Simulation summary

(001) Th₃Ni₈Ge₈ surface (I4/mmm) / DFT-r2SCAN (remark: on (001), O next to Ge, H to Ni) / barrier to splitting gaseous H2O in r2SCAN: 0.78 eV / barrier to splitting adsorbed H2O in r2SCAN: 0.95 eV / transition-state energy for splitting H2O in r2SCAN: 0.78 eV / energy of H2O's fragments side by side in r2SCAN: -0.18 eV
ScNiB3 (P-6m2), (0001) surface / DFT-r2SCAN (remark: on the second side of (0001), with the saddle 0.30 eV below the gas) / barrier to splitting gaseous H2O in r2SCAN: 0.00 eV
(011) CoNi₃Si₄ surface (Pm) / DFT-r2SCAN (remark: on the first side of (011), with the saddle 0.25 eV below the gas) / barrier to splitting gaseous H2O in r2SCAN: 0.00 eV
(031) Co₂MoN₃ surface (Imm2) / DFT-r2SCAN (remark: on the N side of (031), O next to Co, H to Co and N) / barrier to splitting gaseous H2O in r2SCAN: 0.47 eV / barrier to splitting adsorbed H2O in r2SCAN: 0.79 eV / transition-state energy for splitting H2O in r2SCAN: 0.47 eV
(110) rock-salt MnN surface (Fm-3m) / DFT-r2SCAN (remark: on (110), with the saddle 0.54 eV below the gas) / barrier to splitting gaseous H2O in r2SCAN: 0.00 eV
(0001) Mg₂Ti₃N₂ surface (P-3m1) / DFT-r2SCAN (remark: on (0001), nearest to Mg) / barrier to splitting gaseous H2O in r2SCAN: 0.17 eV / barrier to splitting adsorbed H2O in r2SCAN: 0.58 eV / transition-state energy for splitting H2O in r2SCAN: 0.17 eV
CoNi2CuGa6 (P3m1), (01-12) surface / DFT-r2SCAN (remark: on the second side of (01−12), O next to Ga, H to Co) / barrier to splitting gaseous H2O in r2SCAN: 0.13 eV / barrier to splitting adsorbed H2O in r2SCAN: 0.59 eV / transition-state energy for splitting H2O in r2SCAN: 0.13 eV
(001) Ta₉Zn₂ surface (P-1) / DFT-r2SCAN (remark: on (001), nearest to Zn) / barrier to splitting gaseous H2O in r2SCAN: 0.38 eV / barrier to splitting adsorbed H2O in r2SCAN: 0.80 eV / transition-state energy for splitting H2O in r2SCAN: 0.38 eV
(100) MgCdZn₃O₅ surface (Pna2₁) / DFT-r2SCAN (remark: on (100), with the saddle 1.08 eV below the gas) / barrier to splitting gaseous H2O in r2SCAN: 0.00 eV
(001) Ti₂Ta₃Au₂ surface (I4/mmm) / DFT-r2SCAN (remark: on (001), O next to Ti, H to Au and Ti) / barrier to splitting gaseous H2O in r2SCAN: 0.81 eV / barrier to splitting adsorbed H2O in r2SCAN: 1.12 eV / transition-state energy for splitting H2O in r2SCAN: 0.81 eV / energy of H2O's fragments side by side in r2SCAN: -0.51 eV
(10-11) Mo₃OS₃ surface (R-3) / DFT-r2SCAN (remark: on (10−11), with the saddle 0.20 eV below the gas) / barrier to splitting gaseous H2O in r2SCAN: 0.00 eV
Cr7Nb5O24 (Cmm2), (010) surface / the study of a molecule's splitting in DFT (r²SCAN, on a path from the gas that only a learned potential relaxed) (remark: on the second side of (010)) / barrier to splitting gaseous H2O in r2SCAN: 0.00 eV
(001) NbRuAu surface (Pmma) / DFT-r2SCAN (remark: on (001), next to Au) / barrier to splitting gaseous H2O in r2SCAN: 1.73 eV / barrier to splitting adsorbed H2O in r2SCAN: 1.99 eV / transition-state energy for splitting H2O in r2SCAN: 1.73 eV / energy of H2O's fragments side by side in r2SCAN: 1.15 eV
Hf2Ti4HgC4Cl3 (P-3m1), (0001) surface / DFT-r2SCAN (remark: on the Cl side of (0001), O next to Ti, H to C and Ti) / barrier to splitting gaseous H2O in r2SCAN: 0.11 eV / barrier to splitting adsorbed H2O in r2SCAN: 0.79 eV / transition-state energy for splitting H2O in r2SCAN: 0.11 eV
(001) Ta₃W₂Au₂ surface (I4/mmm) / DFT-r2SCAN (remark: on (001), next to Au) / barrier to splitting gaseous H2O in r2SCAN: 0.95 eV / barrier to splitting adsorbed H2O in r2SCAN: 1.20 eV / transition-state energy for splitting H2O in r2SCAN: 0.95 eV / energy of H2O's fragments side by side in r2SCAN: 0.40 eV
Ti2AgC (P-3m1), (0001) surface / DFT-r2SCAN (remark: on (0001), next to Ag) / barrier to splitting gaseous H2O in r2SCAN: 1.30 eV / barrier to splitting adsorbed H2O in r2SCAN: 1.58 eV / transition-state energy for splitting H2O in r2SCAN: 1.30 eV